When (benzene)(1,3-cyclohexadiene)ruthenium adsorbed on a full inhibitor layer of acetylacetone (enol) (bound by Hacac → C5H7O2* + ½ H2; 3.4 per nm²), less one molecule per cell, on clean (100)-oriented TiN surface (1.78 nm² cell) is calculated with rev-vdW-DF2//r²SCAN+rVV10 (remark: not checked against measurements; its electronic state is in doubt), the adsorption energy for molecular (undissociated) adsorption, negative if favorable is -0.52 eV.
When gaseous ZrF2(NMe2)2 (name: bis(dimethylamido)difluorozirconium) is calculated with ωB97M-V//ωB97X-D3(BJ) (remark: not checked against measurements; the ion is at best metastable), the anion VDE is 1.19 eV.
When Σ5 [001](310) symmetric tilt grain boundary in fcc Au is calculated with r2SCAN, the radius of the largest empty sphere, measured to the nearest atom center is 2.22 Å.
When the gas-phase reaction [GaMe2(OAc)]2 → 2 GaMe2(OAc) is calculated with a collision-limit estimate on CCSD(T)//PBE0-D3(BJ) (remark: not checked against measurements), the common logarithm of an upper bound on the high-pressure-limit rate constant in s⁻¹ at 200 °C is 10.9 and the common logarithm of an upper bound on the high-pressure-limit rate constant in s⁻¹ at 300 °C is 12.4.
We ran ωB97X-D3(BJ) on gaseous TiH4⁻ (doublet, anion of: titanium tetrahydride) and found that its center-to-ligand Ti-H separation is 1.810 Å, its minimum bond angle θ(H–Ti–H) is 103 degrees and its widest H–Ti–H angle is 113 degrees.
We ran B3LYP-D4/C-PCM with 12 explicit outer waters on aqueous [Co(C4H2O4)(H2O)5] (octahedral, quartet, ligand bound by 1 carboxyl O; ligand, in any protonation state: maleate) and found that its average distance from cobalt to the coordinated carboxyl oxygen is 2.097 Å, its average Co–Ow bond distance is 2.136 Å, its number of solute–outer water hydrogen bonds with the solute as donor is 7 and its count of accepted hydrogen bonds from outer-sphere water is 8.
We ran PBEsol (partly with r²SCAN force constants) + T-matrix and Boltzmann transport on the point defect La_Ga in GaN (neutral, averaged over directions) (remark: the same calculation in r2SCAN missed its lab check; from a small supercell, whose images affect the defect strongly) and found that its concentration of defects at which the phonon thermal conductivity at 300 K falls by 10% is 2.5e+18 cm⁻³ and its concentration of defects at which the phonon thermal conductivity at 300 K falls by 50% is 5.3e+19 cm⁻³.
When aqueous [Ga(C2H4NO2)(H2O)4]²⁺ (octahedral, singlet, ligand bound by 1 O on N and 1 carbonyl O, protonated at amide N; ligand, in any protonation state: acetohydroxamate) is calculated with B3LYP-D4/C-PCM with no outer waters, the O–H distance for the bond involving the most positive hydrogen atom is 0.974 Å, the vibrational ZPE is 446.1 kJ/mol and the coordination number of Ga is 6.
When the gas-phase dissociation OsO2 → OsO + O is calculated with PBE0-D3(BJ)//ωB97X-D3(BJ) (remark: not checked against measurements; a ground state's spin is unsure; lacks the spin-orbit correction), the BDE(0 K) is 6.45 eV.
We ran r²SCAN on r²SCAN+rVV10 geometries on the reaction Ge-O + HF → Ge-F + H-O of one molecule with one Ge-O bond in amorphous GeO2 (lowest found in a search over such bonds) (remark: barely checked against measurements; a learned potential made the glass; probably about 0.2 eV too low, to judge by coupled cluster on molecules; the attacked bond doesn't fully break) and found that its energy of the transition state with respect to the separated reactants (free molecule and glass) is -0.10 eV.
We ran CCSD(T)//ωB97X-D3(BJ) on the gas-phase dissociative electron attachment e⁻ + c-C3F6 → C3F5 (SMILES F[C]1C(F)(F)C1(F)F) + F⁻ (parent molecule: hexafluorocyclopropane) (remark: not checked against measurements) and found that its thermodynamic threshold energy at 0 K is 1.65 eV.
We ran optB88-vdW//rev-vdW-DF2 on the reaction Ni(iPr-dad)2(g) + 6 SiH2Cl2(g) → NiSi2(s) + iPr-dad(g) + 4 SiHCl3(g) + CH3CHCH2(g) + CH2CCH2(g) + 2 HCN(g) + 6 H2(g) (iPr-dad: 1,4-diisopropyl-1,4-diazabutadiene) (remark: this method missed its lab check, putting depositions too far uphill) and found that its electronic reaction energy ΔEr is 5.19 eV, its reaction Gibbs energy at 200 °C with all gaseous species at partial pressures of 1 bar is -1.19 eV, its reaction Gibbs energy at 300 °C with all gaseous species at partial pressures of 1 bar is -2.32 eV and its reaction Gibbs energy at 400 °C with all gaseous species at partial pressures of 1 bar is -3.45 eV.
When an O atom (bonded to 3 In; to 4 In without the defect; 2.85 Å from the defect) at an O vacancy (charge +2; the missing O was bonded to 4 In; nearest metals In at 2.4 Å, In at 2.5 Å, In at 2.6 Å, In at 3.1 Å and In at 3.2 Å) in amorphous indium gallium oxide with an atomic In:Ga ratio of 3:1 is calculated with HSE06 on r²SCAN geometries (remark: such values missed their lab check; a learned potential made the glass; includes a lasting rearrangement of the glass), the ¹⁷O QCC (C_Q) is 5.83 MHz.
When the point defect Re_Ge in Ge (net spin 1 μB at charge 0 and 0 μB at charge -1) is calculated with r²SCAN + one-dimensional multiphonon theory with HSE06 coupling (remark: one charge would lose its carrier to a band; other routes probably dominate; such values missed their lab check badly, and real capture can be far faster), the direct MPE hole capture cross section at 300 K (initial charge -1) is 1e-21 cm².
When substitutional Ga at the Σ5(210)[001] symmetric tilt grain boundary in fcc Al (one Ga atom per 0.18 nm² of boundary, pulled along its normal at 0 K with the lateral lattice held, 32-site bicrystal 4.0 Å across at its narrowest with boundaries 15 Å apart) is calculated with PBEsol (remark: not checked against measurements), the ideal tensile strength change vs. pristine GB is -19.3 %.
When the reaction Si-CH3 + HCl → Si-Cl + CH4 of one molecule with one Si-CH3 bond in low-k organosilicate glass (SiCOH) with a 1:3 CH3:Si ratio (Si₃₀C₁₀O₅₅H₃₀ supercell) (lowest found in a search over such bonds) is calculated with PBE0-D3(BJ) on r²SCAN+rVV10 geometries (remark: the same calculation in r2SCAN+rVV10 missed its lab check on reaction energies; the glass is a bond-switching model), the ΔE_rxn (vs. free molecule + empty glass, by-product removed to the gas phase, negative = favourable) is -0.98 eV.
When an In atom (bonded to 5 O; to 6 O without the defect; 3.13 Å from the defect) at an O vacancy (charge +2; the missing O was bonded to 2 Ga and 1 Zn; nearest metals Zn at 2.1 Å, Ga at 2.3 Å, Ga at 2.8 Å, Zn at 3.1 Å and In at 3.1 Å) in non-crystalline In–Ga–Zn oxide with [In]:[Ga]:[Zn] = 2:1:2 is calculated with r2SCAN (remark: such values missed their lab check, which had only other elements; a learned potential made the glass), the ¹¹⁵In C_Q is -263 MHz and the EFG asymmetry parameter η is 0.09.
We ran LAK with a full core hole on r²SCAN geometries on an O atom (of a hydroxyl; neighbours Zn at 1.94 Å (which has 5 O), In at 2.11 Å (5 O); H at 1.017 Å; 1.02 Å from the defect) at interstitial H (charge +1; as a hydroxyl; nearest metals Zn at 2.3 Å, In at 2.4 Å, Ga at 2.5 Å, Zn at 2.7 Å and In at 3.0 Å) in non-crystalline In–Ga–Zn oxide with [In]:[Ga]:[Zn] = 4:2:3 (1 eV broadening, energy scale calibrated to ZnO's measured peak) (remark: such values missed their lab check; a learned potential made the glass; includes a lasting rearrangement of the glass) and found that its oxygen K-edge XAS onset (0.25 Mb cross-section threshold) is 533.22 eV, its centroid energy of the O K-edge absorption spectrum between 528 and 548 eV is 539.61 eV, its O K-edge NEXAFS peak position (1st of 4) is 535.0 eV, its O K-edge absorption peak energy (2nd of 4 peaks) is 537.4 eV, its O K-edge XAS peak energy E_peak (3rd of 4) is 540.1 eV and its O K-edge NEXAFS peak position (4th of 4) is 544.9 eV.
When a C atom (bonded to H, 2 C and Mg; C-C 1.39 to 1.47 Å, C-Mg 2.56 Å) of intact adsorbed MgCp2 on amorphous InGaZnO4 with 6.9 OH per nm² (coverage 0.86 per nm²) is calculated with r²SCAN ΔSCF on r²SCAN+rVV10 geometries (remark: its lab check passed, but had no case like this; one small patch, and a learned potential made the glass; the surface is metastable, as it has a lower form; partly dissociated, with a bond stretched by over 18%; a bond of the surface opens), the C 1s BE (vs. E_vac of the adsorbate-free surface, one-point calibration to experiment) is 288.76 eV.
When Rh on Si's site in 4H-SiC [P63mc] (on the hexagonal site of Si, net spin 2 μB at charge -1 and 3 μB at charge -2) is calculated with r2SCAN (remark: this method missed its lab check), the ε(-2/-1) − Ev is 2.32 eV and the Ec − ε(-2/-1) is 0.29 eV.
We ran PBEsol on the Σ41 (443)[1-10] symmetric tilt grain boundary in CsCl-type RhAl (remark: not checked against measurements; a lower structure may exist) and found that its work of separation, W_sep is 3.34 J/m^2.
When the gas-phase reaction GeH4 → GeH2 + H2 is calculated with transition-state theory on ωB97M-V//PBE0-D3(BJ) (remark: not checked against measurements), the log10 of the high-pressure-limit unimolecular rate constant k∞ in s⁻¹ at 200 °C is -8.8, the log10 of the high-pressure-limit unimolecular rate constant k∞ in s⁻¹ at 300 °C is -4.7 and the log10 of the high-pressure-limit unimolecular rate constant k∞ in s⁻¹ at 400 °C is -1.9.
When one impact of a neutral 25 eV Ar atom on Si(100)-(2×1) surface with all dimers doubly occupied by Cl (one per dimer atom) (incident along the normal, on a line that passes 0.51 Å from Cl 1.9 Å above the top and 0.27 Å from Si at the top, slab at 0 K, depths below the host's highest atom, negative above it) is calculated with r²SCAN molecular dynamics (remark: one trajectory, not a mean), the projectile–nearest-atom separation at 1.2 fs is 3.66 Å, the projectile–nearest-atom separation at 7.1 fs is 3.01 Å, the projectile–nearest-atom separation at 13.1 fs is 2.38 Å, the projectile–nearest-atom separation at 19.4 fs is 1.82 Å, the projectile–nearest-atom separation at 24.1 fs is 1.64 Å and the projectile–nearest-atom separation at 29.8 fs is 1.85 Å.
When Si–N bond cleavage in SiH(NH₂)₂–NHSiH₃ (cluster model of H-rich nitride or polysilazane) by HF with H₃O⁺ in aqueous solution (3 further explicit waters, etchant at 1 mol/L, its parts already together, a second alternative to the lowest path found, associative path) is calculated with r²SCAN-D4/SMD//B3LYP-D4 (remark: this method missed its lab check; ωB97M-V's Si-N barriers are far below those from measured etch rates), the overall free-energy barrier ΔG‡ (25 °C, largest climb from the reactants or any earlier minimum) is 30.4 kJ/mol.
We ran r²SCAN with a full core hole on an O atom (neighbours Ga at 1.83 Å (which has 4 O), Zn at 1.92 Å (4 O), Zn at 1.92 Å (4 O); 3.5 Å from the defect) at an O vacancy (charge 0; the missing O was bonded to 2 In and 1 Ga; nearest metals Ga at 1.6 Å, In at 1.7 Å, In at 2.2 Å, Zn at 2.7 Å and Ga at 2.7 Å) in amorphous In-Ga-Zn oxide (In:Ga:Zn = 1:3:2) (1 eV broadening, energy scale calibrated to ZnO's measured peak) (remark: not checked against measurements; a learned potential made the glass) and found that its O K-edge σ_abs at peak 1 of 4 is 0.93 Mb, its O K-edge XAS intensity at the top of peak 2 of 4 (as a cross section) is 1.00 Mb, its O K-edge XANES peak cross-section (peak 3 of 4) is 0.51 Mb and its O K-edge absorption cross section at the 4th of 4 peaks is 0.49 Mb.
We ran ωB97M-V//r²SCAN+rVV10 on the reaction Si* + F* + CH3OH(g) → Si(OCH3)* + HF(g) at a top Si atom (originally bonded to 3 N and 1 F) on β-Si3N4(0001) with 6.0 F and 6.0 NH per nm² (1.50 nm² cell) (remark: not checked against measurements) and found that its reaction energy ΔE for taking up the ligand is 0.33 eV.
When a wurtzite-type Al₀.₆₇Sc₀.₃₃N(0001) capacitor with Ti-terminated TiN(111) electrodes at zero bias (16 cation planes thick, ordered alloy with zigzag chains of the rarer cation, rock-salt TiN strained to fit the film, abrupt single-domain model, at the interface that the polarization points toward) is calculated with r²SCAN+rVV10 (remark: not checked against measurements; the electrode is strained by up to 5.6%), the interface distance d from the film's terminal cations to the electrode's first atomic layer is 2.60 Å, the vertical buckling in the electrode's terminating layer at the interface is 0.22 Å, the Bader charge per unit area of the electrode half nearer the interface is 0.01 e/nm², the mean Bader charge on the outermost nitrogen atoms of the film is -2.23 e and the maximum height of the film's N atoms above its outermost cation plane is -0.50 Å.
When hexagonal wurtzite Al₀.₆₇Sc₀.₃₃N having Zn on 12.5% of its cation sites and compensating vacancies on 4.17% of its N sites (stress-free, one quasi-random Al26Sc16Zn6N46 cell, single domain) is calculated with HSE06 (remark: not checked against measurements), the piezoelectric stress coefficient e33 is 2.49 C m⁻², the piezoelectric stress coefficient e31 is -0.57 C m⁻², the piezoelectric stress coefficient e15 is -0.24 C m⁻² and the effective thin-film piezoelectric coefficient e31,f is -2.21 C m⁻².
We ran optB88-vdW//rev-vdW-DF2 on CO adsorbed on Al-terminated γ-TiAl(110) (remark: the same calculation in rev-vdW-DF2 missed its lab check on binding energies) and found that its adsorption free energy in the harmonic approximation at 200 °C and 10 Pa is -0.38 eV, its adsorption free energy in the harmonic approximation at 300 °C and 10 Pa is -0.13 eV and its adsorption free energy in the harmonic approximation at 400 °C and 10 Pa is 0.11 eV.
When Hf₀.₅Zr₀.₅O₂ in the tetragonal P42/nmc phase with 25% cerium substitution on the cation sublattice (stress-free, one quasi-random Hf12Zr12Ce8O64 cell) is calculated with LDA (remark: the same calculation in r2SCAN+rVV10 missed its lab check), the relative energy with respect to the ferroelectric Pca2_1 phase is -19.1 meV per formula unit.
When the reaction Mg-O + H2O → Mg-OH + H-O of one molecule with one Mg-O bond in a-MgSiO₃ (at one 1.91 Å bond picked for a low transition state, with the attacked Mg bonded to 5 O, and the leaving O to 1 Si and 2 Mg at angles of 88° and 170° to the bond) is calculated with rev-vdW-DF2 on r²SCAN+rVV10 geometries (remark: barely checked against measurements; a learned potential made the glass; other bonds change too; probably about 0.2 eV too low, to judge by coupled cluster on molecules; the search is unsure in glasses with a metal; includes the molecule's move from another atom, where it may react more easily; the attacked bond doesn't fully break), the activation energy Ea from the lowest-energy pre-reaction state at the bond is 0.50 eV.
We ran RPBE on epitaxial Cu strained to the in-plane lattice of Pd(100) (remark: the same calculation in r2SCAN+rVV10 missed its lab check on wetting; the program warned about an electronic state; the slab's magnetism may be an artefact) and found that its formation energy per atom of monolayer 1 relative to the unstrained bulk metal (negative = wetting) is -0.14 eV, its formation energy per atom of monolayer 2 relative to the unstrained bulk metal is 0.00 eV, its formation energy per atom of monolayer 3 relative to the unstrained bulk metal is 0.02 eV, its surface energy change Δγ at 1 ML, with the film metal referenced to its bulk is -0.28 J/m^2, its monolayer binding energy per adatom, relative to atoms in vacuum, for the first ML (> 0 if bound) is 3.18 eV and its energy per film atom to move the first monolayer from on top of the substrate to just below its top layer is -0.11 eV.